At the SevenNet-l3i5 (machine-learned potential) level, Nb2Pb4O9 (P-3m1) shows a lowest Γ-point phonon frequency excluding acoustic modes (imaginary reported as negative) of -150.4 cm^-1.
At the SevenNet-0+D3(BJ) (machine-learned potential) level, ScGaAlInO6 (R3) (+0.75% uniaxial strain along [0001]) (remark: without LO-TO splitting) shows a highest phonon wavenumber at q = 0 (without LO–TO splitting) of 655 cm^-1.